When Ti₃Ag₃Pt₂ (R3̄m) (1 + 1 superlattice) is calculated with r2SCAN, the enthalpy of formation is -0.21 eV/atom.

We ran PBEsol on SrLaLiSTe₂ (Cmcm) and found that its electron effective mass is 0.44 m₀.

When Sr2CoGe (R3m) is calculated with PET-OMat-S (machine-learned potential), the enthalpy of formation is -0.25 eV/atom.

When Ba₂Sr₂AgAuO₄F₂ (Cm) (2 + 2 superlattice) is calculated with HSE06 (remark: doubtful), the hole effective mass mh* harmonically averaged over directions is 6.396 m₀.

When ScInNb₂O₈ (P2) (1 + 1 superlattice) is calculated with HSEsol, the theoretical VBM–CBM gap is 3.77 eV.

We ran PBEsol on ordered PdAl₀.₅Ga₀.₅ (P4/mmm) (1 + 1 superlattice) and found that its V/N is 14.2 Å^3/atom.

When MoWN4 (P-6m2) (1 + 1 superlattice) is calculated with AK13, the theoretical VBM–CBM gap is 1.09 eV.

When BaLi₂Ga (R3̄m) is calculated with r2SCAN, the density of electronic states g(E) within roughly 0.4 eV on either side of the Fermi level is 0.666 states/eV per atom.

We ran PET-OMat-S (machine-learned potential) on IrRh₂Al₃ (P4/mmm) and found that its elastic stiffness c44 is 113.1 GPa, its frequency of the highest optical mode at Γ in the computed cell is 391.1 cm^-1, its VRH Poisson's ratio is 0.292, its longitudinal wave speed cL in a polycrystal is 5.822 km/s, its aggregate shear-wave velocity VS is 3.158 km/s and its Debye characteristic temperature from elastic data is 439.9 K.

We ran LDA (VWN) on L12 FePt₃ (remark: not the ground state) and found that its density of electronic states g(E) within roughly 0.4 eV on either side of the Fermi level is 1.146 states/eV per atom, its spin polarisation near the Fermi level is -38.97 % and its largest atomic spin magnetic moment is 3.151 μB. As measured, it has an ordered moment of 3.3 μB (Cu3Au type, for Fe, atomically ordered, neutron diffraction).

We ran vdW-DF-cx on SrIrO₃ (Cmcm) and found that its density of electronic states g(E) within roughly 0.4 eV on either side of the Fermi level is 0.506 states/eV per atom, its spin polarisation near the Fermi level is -1.48 % and its largest atomic spin magnetic moment is 0.101 μB.

When B2AsP (P-4m2) (1 + 1 superlattice) is calculated with HSE06, the theoretical VBM–CBM gap is 1.81 eV.

When PtGeO (Pca2₁) is calculated with PBEsol, the hole effective mass mh* harmonically averaged over directions is 1.119 m₀.

We ran PBEsol on C15 HfCr₂ and found that its enthalpy of formation is -0.10 eV/atom.

When a sheet of Mg2Ga2S5 (two layers, parallel, S over a deeper S) is calculated with HISS, the E_vac − E_CBM is 3.50 eV.

When Pd₂AlCu (Pmmm) (3 + 3 superlattice) is calculated with SevenNet-0 (machine-learned potential), the isotropic shear modulus μ (Hill approximation) is 31.71 GPa, the polycrystalline Young's modulus (Hill) is 89.25 GPa, the VRH Poisson's ratio is 0.407, the longitudinal wave speed cL in a polycrystal is 4.763 km/s, the aggregate shear-wave velocity VS is 1.883 km/s and the Debye characteristic temperature from elastic data is 263.1 K.

We ran r2SCAN on Sr2AgHgBi2 (P3m1) (2 + 2 superlattice) and found that its V/N is 31.7 Å^3/atom.

When PdCuTe₂Se₂ (P2) (4 + 4 superlattice) is calculated with SevenNet-0 (machine-learned potential), the enthalpy of formation is -0.18 eV/atom.

We ran EAM (force field) on Ti2TaWMo2Co2 (Pmm2) (1 + 1 superlattice) (remark: doubtful: it relaxed to a cell whose proportions differ from the given one's by over 8%) and found that its V/N is 15.5 Å^3/atom.

We ran HSE06 on SnPbSb₂O₄ICl (Cm) (2 + 2 superlattice) and found that its theoretical VBM–CBM gap is 2.69 eV.

We ran r2SCAN+D3(BJ) on PdTeSe (P3m1) (3 + 3 superlattice) and found that its V/N is 22.0 Å^3/atom.

When CaZnOS (calcium zinc oxysulfide) (P6₃mc) is calculated with PBEsol, the V/N is 17.0 Å^3/atom.

We ran MACE-MPA-0 (machine-learned potential) on delafossite AgAlO2 (R-3m) and found that its enthalpy of formation is -2.09 eV/atom.

When a freestanding sheet of Po₃Bi₂ (two layers, turned 180°, Po over Po) is calculated with LDA, the E_vac − E_CBM is 4.66 eV.